* monoclinic hafnium dioxide [P2₁/c, No. 14], arsenic incorporated on the oxygen sublattice, 3-coordinate O site, mean O–Hf bond length 2.08 Å, spin-only moments 0 μB (charge +7) and 1 μB (charge +6): HSE06 (remark: it has rearranged away from the named sites; one charge is never the lowest (negative U); an unsure charge correction; the carrier changes its orbital on the way; such barriers missed their lab check, and real ones can be far lower) Marcus capture barrier (electron capture at charge +7) 0.19 eV
* silicon, silicon vacancy paired with interstitial oxygen, spin-polarized, total moment 1 μB at charge state +1 and 0 μB at charge state 0: DD-r2SCAN (remark: a lower electronic state was found; from an extrapolated curve; such barriers missed their lab check, and real ones can be far lower) Marcus capture barrier (hole capture at charge 0) 0.06 eV